First-principles data

Formula  Space group  Case  Functional  Remark  Result  observed
tetragonal Ni6VW  #123  -  r2SCAN  the magnetic order is undecided  largest local moment 0.20 μ_B; magnetization 0.02 T; magnitude of the spin polarisation P at the Fermi energy 15 %; energy gain of the FM state over the most stable alternative spin configuration -3 meV per magnetic atom  -
(110) tetragonal N2OTi6 surface  #136  -  r2SCAN  -  surface formation energy 2.41 J/m2  -
tetragonal B2Fe5Si  #140  -  r2SCAN  -  bulk elastic modulus 205 GPa  -
Ho2Al2Ge3  C2/m  (311) surface  r2SCAN  -  electron work function 4.00 eV  -
BeGeP2  I-42d  -  r2SCAN  -  highest principal lattice thermal conductivity (LTC) at 300 K from an r2SCAN phonon BTE calculation 69.89 W/(m K)  -
monoclinic Cu3RbSe2  #12  -  HSE06  -  computed bandgap 1.09 eV  -
tetragonal AsHf4Ni  #97  -  r2SCAN  -  shear modulus of elasticity 47 GPa; Young's modulus E 128 GPa  -
monoclinic AgInTe3Zn  #8  -  HSE06  -  lattice contribution to the a-axis thermal conductivity at 300 K (HSE06 + BTE) 2.88 W/(m K); b-axis lattice thermal conductivity at 300 K (HSE06, phonon BTE) 3.28 W/(m K); c-axis lattice thermal conductivity at 300 K from the Boltzmann transport equation with HSE06 2.63 W/(m K); phonon mean-free-path at a normalised accumulated thermal conductivity of 0.5 at 300 K (Peierls–Boltzmann equation, HSE06) 140.0 nm; direction-averaged LTC in the isotopically pure limit at 300 K (phonon BTE at the HSE06 level) 2.96 W/(m K); four-phonon scattering rate normalized to the total rate for heat-carrying phonons at 300 K (BTE at the HSE06 level) 23.2 %  -
beta-gallium sesquiselenide  -  -  r2SCANh  -  ε_inf 6.56; wavenumber of the lowest optical phonon at the Γ point 56 cm⁻¹; maximum zone-center phonon frequency with LO-TO splitting 304 cm⁻¹  Ga2Se3 (phase not stated): electronic permittivity 8.9
(132) tetragonal C5N4 surface  #82  -  r2SCAN  may be polar  surface formation energy 2.28 J/m2  -
AgHg2AlS4  I-42m  -  r2SCAN  -  magnetic moment per atom 0.00 μ_B/atom  -
HoRh3Ge7  R-3c  (11-26) surface  r2SCAN+rVV10  -  surface formation energy 1.46 J/m2  -